{"compound": "BaPtCu intermetallic", "space_group": "P-6m2, hexagonal", "system": "Au-on-Pt substitution (Au_Pt), substitution level 1/8", "method": "DFT (r2SCAN)", "substitutional energy [eV]": 0.1}
{"compound": "zeta′-Au5Sn", "system": "W-on-Au substitution (W_Au) (next to 9 Au and 3 Sn), substitution level 1/20", "method": "HSE12s", "D(E) averaged from about 0.4 eV below to about 0.4 eV above EF [states/eV per atom]": 0.304}
{"compound": "AsClSe", "space_group": "P63mc, hexagonal", "method": "HISS", "computed bandgap [eV]": 2.0}
{"compound": "LaMgNO", "space_group": "Pmc21, orthorhombic", "method": "HISS", "computed maximum gap around the Fermi energy [eV]": 2.520, "computed energy separation between the highest filled and lowest empty states [eV]": 2.520}
{"compound": "ordered Hg0.5Zn0.5O (1 1 0) surface", "space_group": "I-42d, tetragonal", "system": "d_slab = 7.0 Å", "method": "DFT (r2SCAN)", "ionization potential (IP) [eV]": 6.3}
{"compound": "PtAu4Ag4", "space_group": "I4/mmm", "system": "(001) surface, 4.1 Å film", "method": "DFT (r2SCAN)", "remark": "doubtful", "electron work function [eV]": 4.9}
{"compound": "manganese aluminum telluride (MnAlTe4)", "space_group": "P2/m, monoclinic", "system": "sheet, 1 layer thick", "method": "PBEsol+DMFT", "largest paramagnetic-state d-shell local moment at long times [μB]": 3.213, "max. instantaneous d moment [μB]": 3.422}
{"compound": "scandium aluminum indium selenide (Sc2AlInSe6)", "space_group": "Cm, monoclinic", "method": "HSE06+D3", "remark": "doubtful: this method may have relaxed the cell to another structure than the given one", "computed bandgap [eV]": 1.5}
{"compound": "GaIn3SSe3", "space_group": "Pm, monoclinic", "method": "rVV10", "lowest zone-center optical phonon frequency (negative if imaginary) [1/cm]": 37.13}
{"compound": "HfS9SeSn4", "system": "sheet", "method": "hybrid DFT (HSE06)", "ionization potential (IP) [eV]": 6.8}
{"compound": "ordered AlP0.2Sb0.8 (11-20) surface", "space_group": "R3m, rhombohedral", "system": "d_slab = 6.4 Å", "method": "hybrid DFT (HSE06)", "computed direct band gap [eV]": 0.671}
{"compound": "HfSi2", "space_group": "C2/c", "system": "Pb substituting for Si (next to 6 Hf and 2 Si), 1 in 20", "method": "HSE12s", "D(E) averaged from about 0.4 eV below to about 0.4 eV above EF [states/eV per atom]": 0.235}
{"compound": "RbMgIrCl6", "space_group": "P312", "system": "(11-20) surface, 6.3 Å film", "method": "TASK", "ionization potential (IP) [eV]": 6.6}
{"compound": "BaLa2O4", "space_group": "Fd-3m", "system": "Rb substituting for Ba, 1 in 4", "method": "DFT (PBEsol)", "substitutional energy [eV]": 4.4}
{"compound": "indium gallium aluminum arsenide (In2GaAl2As5)", "space_group": "C2, monoclinic", "system": "(1 0 0) face, d_slab = 13.9 Å", "method": "DFT (r2SCAN)", "ionization potential (IP) [eV]": 4.8}
{"compound": "Zr5CN4", "space_group": "Immm", "system": "(010) surface, 6.9 Å film", "method": "DFT (r2SCAN)", "E_surf [J m-2]": 1.6}
{"compound": "Al4NP2As", "space_group": "Cm", "system": "neutral P vacancy (site 2 of 2), 32-atom cell", "method": "DFT (PBEsol)", "remark": "doubtful: the moment doesn't fit the electron count, so bands are partly filled on this k-mesh", "computed energy separation between the highest filled and lowest empty states [eV]": 0.000}
{"compound": "Hg3Zn5S4Se4", "space_group": "Pm", "system": "neutral Hg-on-Zn antisite (site 2 of 5), 32-atom cell", "method": "SCAN0", "computed maximum gap around the Fermi energy [eV]": 2.061, "computed energy separation between the highest filled and lowest empty states [eV]": 2.061}
{"compound": "H2S2SeTh2", "space_group": "R-3m, rhombohedral", "method": "HSEsol", "computed direct band gap [eV]": 3.526}
{"compound": "Ba3Mg4Zn4 intermetallic", "space_group": "I-42m, tetragonal", "system": "neutral vacancy on the Zn sublattice (V_Zn), 33 atoms per supercell, pure elements as reference", "method": "r2SCAN+SOC", "remark": "doubtful: it includes the strain energy of another functional's geometry", "formation energy E_f [eV]": 0.4}
{"compound": "monoclinic yttrium oxide", "space_group": "C2/m, monoclinic", "method": "DFT (r2SCAN)", "directional harmonic mean hole mass ⟨1/mh*⟩⁻¹ [m_e]": 1.354}
{"compound": "dipotassium diselenide", "space_group": "P-62m, hexagonal", "system": "neutral native K interstitial (K_i), potassium-rich, 36 atoms/cell", "method": "hybrid DFT (HSE06)", "remark": "doubtful: it includes the strain energy of another functional's geometry", "formation energy E_f [eV]": 0.0}
{"compound": "AsRuSb (0 1 0) surface", "space_group": "P21/c, monoclinic", "system": "d_slab = 12.8 Å", "method": "HISS+SOC", "remark": "doubtful: it includes the strain energy of another functional's geometry", "E_surf [J m-2]": 1.4}
{"compound": "NaBeP", "space_group": "P63/mmc", "system": "(11-20) surface, 9.2 Å film", "method": "hybrid DFT (HSE06)", "ionization potential (IP) [eV]": 5.1}